Calculated properties

Compound & System & Method & Remark & Total in-plane IR intensity per cell (both components added) [km/mol] \\
\hline
a-SiO$_{2}$ terminated by OH at an areal density of 4.1 nm⁻² & band of the Hf-N stretch of N bonded to two C and Hf (mixed with the skeletal bend at N bonded to two C and Hf; N-C stretch of CH2 bonded to C and N; the lower in wavenumber of 2 such; 2 modes per cell) at the reacting site before the step O-H* + O-Hf(NEtMe)3* → (O)2Hf(NEtMe)2* + HNEtMe (earlier: Hf(NEtMe)4 binds at O-H and loses NEtMe as HNEtMe), supercell cross-section 1.5 nm² & DFT-PBEsol & not checked against measurements; one small patch, and a learned potential made the glass; rough, from few k-points & 59 \\